Computed values

Formula	Symmetry	Case	Functional	Remark	Result
Fe3 Sn4	#12	4.5 GPa	DFT-PBEsol	-	maximum first-shell bond length around iron 2.766 angstrom; relative volume change -3.827 %
ordered Fe2Si1.5Ge1.5	#21	ε_[001] = +1.5%, uniaxial	DFT-r2SCAN	-	maximum first-shell bond length around iron 2.920 angstrom; strain averaged over the two transverse directions -0.337 %
Co1 Fe3	#71	(010)-plane biaxial strain: +3%	DFT-r2SCAN	-	maximum first-shell bond length around iron 2.578 angstrom; relative change in the (010) interplanar spacing -1.998 %
Co1 Fe9 Pt2	#12	(001)-plane biaxial strain: +4.5%	DFT-PBEsol	-	maximum first-shell bond length around iron 3.127 angstrom; relative change in the (001) interplanar spacing -3.507 %
Fe1 Nb1 O6 Sr2	#12	ε_[010] = +1.2%, uniaxial	DFT-HSE06	not the ground state	maximum first-shell bond length around iron 2.027 angstrom; strain averaged over the two transverse directions -0.298 %
Fe2Pd3Ni3	Pm	-0.75% biaxial strain in the (001) plane	DFT-PBEsol	-	maximum first-shell bond length around iron 2.626 angstrom; relative change in the (001) interplanar spacing 0.551 %
Co1 Fe5 Ga2	#55	ε_[100] = -1%, uniaxial	DFT-PBEsol	-	maximum first-shell bond length around iron 2.584 angstrom; strain averaged over the two transverse directions 0.363 %
Co1 Fe1	#67	-	DFT-PBEsol	-	maximum first-shell bond length around iron 2.436 angstrom
Fe1 Nb2 S6	#8	ε_[010] = +0.8%, uniaxial	HSE06+D3	-	maximum first-shell bond length around iron 2.306 angstrom; strain averaged over the two transverse directions -0.204 %
Rh2O3(II)-type Fe2O3	Pbcn	+1% uniaxial strain along [100]	DFT-r2SCAN	-	maximum first-shell bond length around iron 2.185 angstrom; strain averaged over the two transverse directions -0.310 %
Fe1 S3 U1	#63	ε_[001] = +0.8%, uniaxial	DFT-PBEsol	-	maximum first-shell bond length around iron 2.290 angstrom; strain averaged over the two transverse directions -0.367 %
C9 Fe3 O9 Te2	#2	1.5 GPa	r²SCAN+rVV10	-	maximum first-shell bond length around iron 1.781 angstrom; relative volume change -9.071 %
Fe1 Mn1 Si2 Y1	#22	12 GPa	DFT-PBEsol	-	maximum first-shell bond length around iron 2.251 angstrom; relative volume change -6.633 %
Fe7 Pt1	#65	-	DFT-PBEsol	-	maximum first-shell bond length around iron 3.008 angstrom
Fe1 Nb8	#69	8 GPa	DFT-r2SCAN	-	maximum first-shell bond length around iron 2.731 angstrom; relative volume change -3.991 %
Fe1 Pd2 Se2	#72	ε_[010] = -2.4%, uniaxial	DFT-PBEsol	-	maximum first-shell bond length around iron 2.802 angstrom; strain averaged over the two transverse directions 0.788 %
Y2FeC	Immm	-0.5% biaxial strain in the (001) plane	DFT-PBEsol	-	maximum first-shell bond length around iron 1.807 angstrom; relative change in the (001) interplanar spacing 0.578 %
F6 Fe1 Ge2	#2	(001)-plane biaxial strain: -2%	r²SCAN+rVV10	-	maximum first-shell bond length around iron 2.081 angstrom
Co1 Fe5 Mn1 Ni1	#71	-	DFT-PBEsol	-	maximum first-shell bond length around iron 2.424 angstrom
B2 Fe1 W1	#62	ε_[001] = -1%, uniaxial	DFT-r2SCAN	-	maximum first-shell bond length around iron 2.053 angstrom; strain averaged over the two transverse directions 0.268 %
Fe1 N2 Sr1	#64	(100)-plane biaxial strain: +1.5%	DFT-r2SCAN	-	maximum first-shell bond length around iron 1.883 angstrom; relative change in the (100) interplanar spacing -1.011 %
beta-FeSi2	-	(010)-plane biaxial strain: -1%	DFT-HSE06	-	maximum first-shell bond length around iron 2.391 angstrom; relative change in the (010) interplanar spacing 0.537 %
Fe1 I1 S2	#12	(001)-plane biaxial strain: +3%	DFT-PBEsol	-	maximum first-shell bond length around iron 2.294 angstrom; relative change in the (001) interplanar spacing -1.656 %
Fe4 Mn1	#12	(001)-plane biaxial strain: +3.6%	DFT-PBEsol	-	maximum first-shell bond length around iron 2.536 angstrom; relative change in the (001) interplanar spacing -2.041 %